Calculated properties

According to MS-B86bl, substitutional Zn on the Ga site (next to 3 As and 1 P) in In5Ga3PAs7 (space group Pmm2, orthorhombic) (1-in-6 replacement) (remark: doubtful: it includes the strain energy of another functional's geometry) has a substitutional energy of 0.69 eV.
According to evGW0@r²SCAN, a neutral Cd vacancy (next to 2 Se and 2 Te) in Mg2Cd2Se3Te (space group Cm) (32-atom cell) has a computed largest energy gap near the Fermi level of 2.240 eV and a computed energy gap between occupied and unoccupied states of 2.240 eV.
At the HSE06 level, the (0001) surface of Y2Pd6B (space group R-3m) (13.9 Å film) shows a WF of 4.30 eV.
At the PBEsol level, Y3Pt2Zn9 (space group C2/m, monoclinic) (remark: doubtful: it relaxed to a cell whose proportions differ from the given one's by over 8%) shows a DOS within ~0.4 eV of E_F of 0.466 states/eV per atom.
According to PBEsol, substitutional Er on the Y site in Y2BiO2 (space group I4/mmm, tetragonal) (1-in-10 replacement) (remark: doubtful) has a DOS within ~0.4 eV of E_F of 0.350 states/eV per atom.
According to HSE06, MgAlGaTe4 (space group C2) has a V/N of 32.7 Å³/atom.
According to r2SCAN, the (010) surface of Rh3CuZn2 (space group Cmmm) (6.3 Å film) has an average distance from each atom to its closest neighbor of 2.537 Å, a geometric slab thickness excluding atomic radii of 4.369 Å and a min. internuclear distance of 2.494 Å.
According to HISS, Y6Au5Sn (space group Cmmm, orthorhombic) has a DOS within ~0.4 eV of E_F of 0.441 states/eV per atom.
According to PBEsol+DMFT, substitutional W on the Cr site in CrTi3TaC5 (space group R3m, rhombohedral) (1-in-4 replacement) has a max. long-lived d moment (PM state) of 1.132 μ_B and a maximum equal-time d-shell moment of 2.160 μ_B.
According to WC, a (11-20) slab of YRh2PdGa4 (space group R-3m, rhombohedral) (10.5 Å thick film) has a DOS within ~0.2 eV of E_F of 0.527 states/eV per atom.
At the r2SCAN level, a (110) slab of Mg2Sc3Cu (space group P4/mmm, tetragonal) (6.9 Å thick film) shows an average distance from each atom to its closest neighbor of 2.895 Å, a geometric slab thickness excluding atomic radii of 4.574 Å and a min. internuclear distance of 2.619 Å.
According to PET-OMAD-S (machine-learned potential), a (110) slab of Ti2TaMo3 (space group P4mm, tetragonal) (6.7 Å thick film) has a surface energy σ of 2.47 J m⁻².
According to HSE06, a (100) slab of Sn2MnTe4 (space group C2/m, monoclinic) (20.3 Å thick film) has a net magnetization of 0.58 Bohr magnetons per atom.
According to r²SCAN+SOC, Ga substituting for Au in Ti3AuH3 (space group Pm-3n) (1 in 4) has a DOS within ~0.4 eV of E_F of 0.508 states/eV per atom.
According to rMS-RPBEl, a (0001) slab of Ni3Au2In2 (space group R-3m, rhombohedral) (20.0 Å thick film) has a DOS within ~0.2 eV of E_F of 0.555 states/eV per atom.
At the SevenNet-0 (machine-learned potential) level, the (10-11) surface of V6Fe7 (space group R-3m) (7.8 Å film) shows a surface energy σ of 2.54 J m⁻².
According to PBEsol, Ni8N (space group Fm-3m, cubic) has a bulk modulus B_0 of 231 GPa.
At the HSE06 level, a (001) slab of Sc2FeC2 (space group C2/m, monoclinic) (10.8 Å thick film) (remark: doubtful) shows a WF of 3.10 eV.
At the LDA level, Hf3ZrRh2 (space group P4mm) shows a DOS within ~0.4 eV of E_F of 0.820 states/eV per atom.
At the PBEsol+DMFT level, a (11-20) slab of NiCu3 (space group R-3m, rhombohedral) (3.7 Å thick film) shows a max. long-lived d moment (PM state) of 0.623 μ_B, a maximum equal-time d-shell moment of 1.020 μ_B and a quasiparticle mass renormalisation of 2.282.
According to HSE03, a (100) slab of ZnSe (space group Pmmn, orthorhombic) (4.0 Å thick film) has an electron affinity χ of 3.29 eV. Measurements on ZnSe (cubic, F-43m) find an electron affinity of 4.09 eV.
According to HSE06, substitutional P on the As site in Ca2Rh2As (space group P-1, triclinic) (1-in-6 replacement) (remark: doubtful: it includes the strain energy of another functional's geometry) has a substitutional energy of -0.40 eV.
According to HSE06, a (100) slab of FePt4Pd4 (space group I4/mmm, tetragonal) (8.2 Å thick film) has a computed energy band gap of 0.00 eV.
According to optB86b-vdW, a (101) slab of Ru2ZnAl3 (space group P4/mmm, tetragonal) (11.7 Å thick film) has a DOS within ~0.2 eV of E_F of 0.349 states/eV per atom.